Task: estimate the G0W0@ωB97X-D3(BJ)//ωB97X-D3(BJ) result for gaseous Hf(NMe2)(OH)3 (name: (dimethylamido)trihydroxohafnium) (remark: not checked against measurements).
Answer: vertical ionization energy from occupied level 1 (counted from the HOMO, degenerate levels as one) 8.2 eV, vertical ionization energy from occupied level 2 (counted from the HOMO, degenerate levels as one) 11.0 eV, vertical ionization energy from occupied level 3 (counted from the HOMO, degenerate levels as one) 11.4 eV, vertical ionization energy from occupied level 4 (counted from the HOMO, degenerate levels as one) 11.6 eV, vertical ionization energy from occupied level 5 (counted from the HOMO, degenerate levels as one) 12.1 eV and vertical ionization energy from occupied level 6 (counted from the HOMO, degenerate levels as one) 12.9 eV

Task: estimate the RPBE ΔSCF on r2SCAN+rVV10 geometries result for a C atom (in C6H14N; bonded to H, N and 2 C; one of 2 alike) of the adsorbed product of the step SiH3(NiPr2) → SiH3* + NiPr2* on pristine TiN(100) (coverage 0.86 per nm²) (remark: its lab check passed, but had no case like this; the product may have lower forms; the hole is probably overscreened in this small cell).
Answer: binding energy of the C 1s photoemission line (zero at the Fermi level, calibrated using one measured line) 286.30 eV

Task: estimate the DFT (r2SCAN) result for N on Si's site near the interface of SiO2 on the polar faces of 4H-SiC (0.6 Å into the 4H-SiC from interface 2, the C face, (000-1), of 4H-SiC against SiO2, at a site bonded to 4 C) (remark: one site in one model; includes a wider rearrangement of the stack; the same calculation in HSE06 missed its lab check).
Answer: E$_t$ − E$_v$ (+1/0), 4H-SiC 1.47 eV and E$_t$ − E$_v$ (0/-1), 4H-SiC 2.11 eV

Q: What does r2SCAN+rVV10 give for the reaction Si-O + NH3 → Si-NH2 + H-O of one molecule with one Si-O bond in Si$_{44}$O$_{66}$ model of amorphous SiOₓ with x = 1.5 (at one 1.63 Å bond picked for a low product, with the attacked Si bonded to 4 O, and the leaving O to 2 Si at an angle of 153° to the bond) (remark: not checked against measurements; the glass is a bond-switching model)?
A: The reactant complex energy with respect to the isolated molecule and the empty glass is -0.40 eV.

Q: What does r2SCAN+rVV10 give for the etch step *NH + HF(g) → F (on 1 Ga) + *NH-H (HF splitting its H-F bond) on GaN(10$\bar{1}$0) passivated with a single OH on every outermost Ga and a single H on every outermost N (0.99 nm² cell)?
A: The slab HOMO energy vs. vacuum before the reaction step is -6.52 eV, the lowest unoccupied orbital energy of the initial slab on the absolute vacuum scale is -3.64 eV and the Δμ$_z$ per cell (TS − initial surface, z pointing out of the surface) is -0.14 e Å.

Task: estimate the DD-r2SCAN result for Cu$_{Zn}$-H$_{i}$ in wurtzite ZnO (net spin 1 μB at charge +1 and 0 μB at charge 0) (remark: such values missed their lab check).
Answer: emission bandwidth at 0 K for hole capture by a center of charge 0 0.45 eV

Q: What does ωB97M-V//ωB97X-D3(BJ) give for the gas-phase dissociation Co(acac)(CO)⁺ → Co(CO)⁺ + acac (acac: acetylacetonato) (remark: not checked against measurements)?
A: The dissociation energy D_0 is 4.17 eV.

Task: estimate the LDA on r2SCAN+rVV10 geometries result for a free-standing (101) film of 6 cation layers cut from anatase (I41/amd) TiO2 (2×1 cell, bare, doped with 1 N for O and 1 F for O per 39 Å² cell, dopants in the middle layers) (remark: not checked against measurements).
Answer: N doping energy relative to HF and NH$_3$ as reactants and H$_2$O as product 1.463 eV per N and vacuum-level step change abs(ΔE$_{vac}$(doped) − ΔE$_{vac}$(undoped)) 0.00 eV